Computed values

formula	symmetry	system	theory	remark	defect formation energy [eV]
cesium silicide CsSi	Cmcm	neutral vacant Cs site (Va_Cs), 36-atom cell, Cs-rich	optB88-vdW	doubtful: it includes the strain energy of another functional's geometry	1.10
delafossite LaCuO2	-	neutral antisite La on the Cu sublattice (La_Cu), 32-atom cell, from the pure elements	DFT-PBE	-	0.09
Hf4CN3	I4/mmm	neutral vacant N site (Va_N) (site 1 of 2), 32-atom cell, from the pure elements	DFT-PBEsol	-	3.97
ScGaAlN3	Imm2	neutral Ga vacancy, 30-atom cell, from the pure elements	DFT (LDA)	doubtful: it includes the strain energy of another functional's geometry	5.42
Mo2S2SeTe	P3m1	neutral S-on-Se antisite, 24-atom cell, from the pure elements	DFT-PBEsol	doubtful: it includes the strain energy of another functional's geometry	-0.28
cadmium zinc oxide CdZn3O4	P3m1	neutral vacant O site (Va_O) (site 3 of 4), 32-atom cell, from the pure elements	MACE-MPA-0+D3(BJ) (machine-learned potential)	-	4.45
Zn2STe	R3m	neutral vacant Te site (Va_Te), 28-atom cell, from the pure elements	MACE-MPA-0+D3(BJ) (machine-learned potential)	-	2.26
tin platinum sulfide SnPtS4	P3m1	neutral antisite S on the Pt sublattice (S_Pt), 24-atom cell, from the pure elements	DFT-PBE	doubtful: it includes the strain energy of another functional's geometry	2.77
Ti3CN2	C2/m	neutral Ti vacancy (site 1 of 2), 30-atom cell, from the pure elements	DFT-PBEsol	-	5.20
indium aluminum nitride InAlN2	P3m1	neutral vacant N site (Va_N) (site 5 of 6), 36-atom cell, from the pure elements	PET-OMat-S (machine-learned potential)	-	1.20
LiAg2Ga intermetallic	Fm-3m	neutral antisite Li on the Ga sublattice (Li_Ga), 32-atom cell, from the pure elements	PET-MAD-S 1.6 (machine-learned potential)	-	0.12
Si3P4	I-43d	neutral P vacancy, 28-atom cell, Si-rich	DFT-PBE	-	1.88